DFT results

PBE+D3(BJ) gives TiS2 [P-3m1] (remark: doubtful) a density of states within about 0.2 eV of the Fermi energy of 0.179 states/eV per atom. PBE predicts that trigonal Nb3CS2 [P-3m1] (external pressure of 3 GPa) has a density of states within about 0.4 eV of the Fermi energy of 0.695 states/eV per atom. optB88-vdW gives cubic IrSi2 [Fm-3m] (uniaxial strain ∥ [001]: +2.4%, transverse dimensions constant) a density of states within about 0.2 eV of the Fermi energy of 0.393 states/eV per atom, an average vF of 7.071 10⁵ m/s, a strain energy per atom of 5.129 meV atom⁻¹ and an applied uniaxial stress (σ > 0 for tension) of 4.151 GPa. PET-MAD-S 1.6 (machine-learned potential) gives rock-salt PbTe a bulk modulus B of 38 GPa. As measured, PbTe (Fm-3m) has a bulk modulus of 41.3 GPa (cubic, from elastic constants).